DFT results

formula  space group  case  functional  result
AlP2O6F  C2/c  -  r2SCAN  energy above the convex hull 89 meV/atom; cohesive energy 5.47 eV atom⁻¹; mass per unit volume 2.74 g/cm³
Co2 Sn3 Ti3  P-62m, #189  -  r2SCAN  absorption cross section per particle volume (C_abs/V) for a small sphere immersed in water, 400 to 700 nm 11 μm²/μm³; absorption cross section per particle volume (C_abs/V) for a small sphere immersed in water, 700 to 1350 nm 4.6 μm²/μm³
La1 Mg1 Ni2  Pnma, #62  -  r2SCAN  magnitude of the Mg quadrupole coupling constant 5.34 MHz; highest-frequency Mg NQR line 1.46 MHz
La6 Ru2 Zn1  C2/m, #12  -  r2SCAN  g(E_F) 0.89 per eV per atom
VCoB  Cmcm  -  r2SCAN  average net Bader charge per V atom 1.21 e; average net Bader charge per Co atom -0.28 e; average net Bader charge per B atom -0.93 e
Se6 Th2 Tl1  Immm, #71  -  r2SCAN+rVV10  V/N 28 Å3/atom
Au1 Pt1 Zr1  I4mm, #107  -  r2SCAN  g(E_F) 0.35 per eV per atom
Gd2H2Br3Cl  P3m1  155Gd Mössbauer spectrum  r2SCAN+rVV10  ⟨δ⟩ relative to the SmPd₃ source 0.61 mm/s
As4 K2 Mg3 Si1  C222, #21  -  r2SCAN+rVV10  principal EFG component V_zz at the As site 17.3 ×10²¹ V/m²; EFG asymmetry parameter η at the As site 0.41; magnitude of the As quadrupole coupling constant 130 MHz; highest-frequency As NQR line 67.0 MHz
Zr2RhCu  P21/m  -  r2SCAN  interband ε_2 at 3 eV 16; interband ε_2 at 5 eV 9.9
Cr1 O6 Pa1 Pt1  P-31c, #163  -  HSE06  calculated band-gap energy 3.3 eV
LiRaVF6  C2  -  r2SCAN+U shifted to the HSE06 gap  refractive index for 589 nm light polarised at an angle of 17° to the a-axis 1.48; refractive index for 589 nm light polarised parallel to the b-axis 1.49; refractive index n for 589 nm light polarised at 18° to the c axis 1.50